Calculated properties

r2SCAN+rVV10 run on monoclinic As1 Mn1 Se4 [C2/m], at 300 K finished: median speed of the phonons responsible for heat conduction along the hardest heat-flow direction = 1.3 km/s, median lifetime of heat-carrying phonons along the direction of lowest thermal conductivity = 55 ps
r²SCAN run on tetragonal As2 La2 Mn1 O2 Zn1 [P-4m2], at 300 K finished: median heat-carrier speed in the most thermally conductive direction = 1.8 km/s, median relaxation time τ of the heat carriers in the direction of maximum thermal conductivity = 13 ps
r²SCAN run on orthorhombic Ge1 Ir1 [Pnma], at 600 K finished: median heat-carrier speed in the most thermally conductive direction = 1.9 km/s, median relaxation time τ of the heat carriers in the direction of maximum thermal conductivity = 3.8 ps
r²SCAN run on orthorhombic Mg1 N6 Si2 Sr4 [Fddd], at 300 K finished: median heat-carrier speed in the most thermally conductive direction = 3.0 km/s, median relaxation time τ of the heat carriers in the direction of maximum thermal conductivity = 1.1 ps